First-principles data

Formula & Space group & System & Method & Remark & Result \\
\hline
Ca2LaN2 & R-3m & - & PBEsol & without LO-TO splitting & maximum zone-center phonon frequency (no LO-TO splitting) 474 cm-1 \\
SrCaHgP2 & Cmc2_1 & (010) surface, film thickness 8.3 Å & HSE06 & - & calculated Eg (direct) 1.024 eV \\